r²SCAN run on MgCo2IrC (P4/mmm, tetragonal) finished: reflectance at 450 nm = 46 %, reflectance at 550 nm = 56 %, reflectance at 633 nm = 59 %, reflectance at 650 nm = 58 %
r²SCAN run on antiperovskite Y3TlC finished: reflectance at 450 nm = 48 %, reflectance at 550 nm = 43 %, reflectance at 633 nm = 46 %, reflectance at 650 nm = 47 %